At the transition-state theory on optB88-vdW//r2SCAN+rVV10 (no better than guessing on published processes) level, the initial uptake of MoO2Cl2 with no inhibitor on bare Mo(110) versus bare amorphous HfO2 (precursor at 10 Pa) (remark: r2SCAN+rVV10 missed its lab check on sticking probabilities; first steps on ideal surfaces, not a film's selectivity; one patch of a glass that a learned potential made; the limits are for a further step that takes 1 s or no time; this approach missed its lab check on selectivity; uptake on Mo(110) may be too high; uptake on bare HfO2 may be too high) shows a lower limit of log10 of the uptake rate on Mo(110) over that on bare HfO2 (550 °C) of 0.0 and a upper limit of log10 of the uptake rate on Mo(110) over that on bare HfO2 (550 °C) of 2.2.